Calculated properties

pristine Ir(111) surface, reaction Et* → CH2=CH2* + H* (ligand's decomposition on a metal; following C2H6 → Et* + H), surface cell area 1.02 nm² / transition-state theory on rev-vdW-DF2//r2SCAN+rVV10 / log10 k (k in s⁻¹) at 100 °C: 7.4 / log10 k (k in s⁻¹) at 200 °C: 8.5 / log10 k (k in s⁻¹) at 300 °C: 9.3 / log10 k (k in s⁻¹) at 400 °C: 9.8
CdMg$_{3}$Te$_{4}$ [P$\bar{4}$3m], interstitial P, ordered compound, μ$_{i}$ set to the pure elements / HSE06 hybrid DFT (remark: a lower state may be missing; the guest may have taken a host atom's site; not checked against measurements) / charge-state +3 formation energy (E$_{F}$ at the VB maximum): 0.92 eV
Zn$_{2}$SnO$_{4}$ (P$_{4122}$) doped with 1.5×10^21 cm^-3 Sb on Sn sites (12.5% substitution), neutral dopants arranged periodically, fixed undoped r2SCAN cell, without spin-orbit interaction / LAK on r2SCAN geometries (remark: the same calculation in HSE06 missed its lab check) / m$_{opt}$,∥c (undoped host, RBA, matched electron concentration): 0.460 m₀ / rigid-band optical mass m*$_{opt}$ perpendicular to c of the undoped crystal at matched electron density: 0.470 m₀
a-InGaZnO (In:Ga:Zn = 5:1:6), In atom (with a share of the trapped electrons; neighbours O at 2.20, 2.20, 2.21 and 2.60 Å; nearest metal In at 3.06 Å; 1.67 Å from the defect) at an O vacancy (charge 0; the missing O was bonded to 2 In and 2 Zn; nearest metals In at 1.7 Å, Zn at 1.7 Å, In at 2.4 Å, Zn at 2.7 Å and Zn at 3.1 Å) / r2SCAN meta-GGA (remark: such values missed their lab check, which had only other elements; a learned potential made the glass) / nuclear quadrupole interaction constant C_Q(¹¹⁵In): -260 MHz / asymmetry parameter η of the electric field gradient tensor: 0.66
germanium (Ge) [Fd$\bar{3}$m], interstitial titanium atom at a 90° Shockley partial dislocation, Burgers vector 1/6⟨112⟩, line along ⟨110⟩, glide plane (111), core structure: glide set, with the double-period reconstruction, one defect per 16.1 Å of line / r2SCAN meta-GGA / d$_{NN}$(Ti) at the dislocation core, q = 0: 2.45 angstrom / Loewdin partial charge of the titanium atom at the dislocation core, for overall defect charge 0: 0.65 e / distance from the dislocation core center to the most stable site, q = 0: 1.7 angstrom / excess Voronoi volume, in the undecorated dislocation core, of the lowest-energy site for defect charge 0: -0.8 %
Au/Mo(110) (single adatom, 3% biaxial compression) / r2SCAN+rVV10 / closest Mo separation at the energetically most favourable adsorption site: 2.67 angstrom / perpendicular height over the clean surface's highest atom, in the most favorable site: 2.14 angstrom / Bader charge at the lowest-energy site: -0.54 e / abs(m$_{s}$) of the adatom from Hirshfeld partitioning, lowest-energy adsorption site: 0.00 μB
α-cristobalite SiO2(101) with 2.4 OSiMe3 and 2.4 OH per nm², F atom (in a molecule with no bond to the surface; bonded to C; one of 3 alike) of intact adsorbed CF3COOH, coverage 0.61 per nm² / r2SCAN on r2SCAN+rVV10 geometries (remark: one of several forms of this termination; at best metastable, as a reacted form is lower) / Bader effective charge of fluorine in the ground state: -0.66 e / net Bader charge of the core-ionized fluorine atom, core-hole charge included: 0.07 e / Bader electrons gained by the adsorbate upon core-hole creation (overestimates the charge transfer): 0.06
wurtzite aluminum nitride, C substitutional on Al, spin-polarized, total moment 0 μB at charge state +1 and 1 μB at charge state 0 / r2SCAN meta-GGA (remark: one vibration describes it poorly; such values missed their lab check) / S (q = +1, from the q = 0 geometry): 17 / accepting-mode phonon energy ħΩ for charge state +1, along the +1/0 configuration coordinate: 70 meV / accepting-mode phonon energy ħΩ for charge state 0, along the +1/0 configuration coordinate: 40 meV / PL FWHM (0 K, hole capture, initial charge 0): 0.46 eV
3H-decorated Si vacancy near the Si$_{3}$N$_{4}$/Si(001) interface, at a depth of 3.8 Å in the Si from interface 1 / HISS (remark: one site in one model; not checked against measurements) / total detachment energy of 3 H to free atoms at unchanged charge state +1: 9.50 eV
Sc-terminated ScSi(010) surface with one Sc atom at 2.6 Å depth replaced by Mg, axes labelled so that c < a < b / rev-vdW-DF2 (remark: run without spin, though it may be magnetic) / height of Mg relative to the top atomic plane of the clean surface: -2.75 angstrom / off-site relaxation distance of magnesium: 0.12 angstrom / nearest-neighbor Mg–Si distance: 2.71 angstrom / nearest-neighbor Mg–Sc distance: 3.25 angstrom / atoms-in-molecules (AIM) charge of magnesium: 1.50 e / largest atomic displacement in the host lattice: 0.07 angstrom
SiCl$_{4}$ adsorbed on Si-terminated NiSi$_{2}$(111) precovered with 8.7 Cl per nm², 1.15 nm² surface supercell / RPBE//rev-vdW-DF2 (remark: the same calculation in rev-vdW-DF2 missed its lab check on clean surfaces; the surface itself rearranges) / adsorption energy ΔE$_{ads}$ (exothermic negative): 0.20 eV / weakening of adsorption relative to the clean surface (positive if weaker): -0.03 eV
titanium carbide (TiC) [Fm$\bar{3}$m], Li substitutional on Ti, chemical-potential range limited by precipitation of the pure elements or by vacancies forming spontaneously, without other compounds as competing phases / RPBE on r2SCAN geometries (remark: not checked against measurements) / solution energy of Li under Ti-rich conditions, relative to bulk Li: 4.11 eV / solution energy of Li under C-rich conditions, relative to bulk Li: 3.61 eV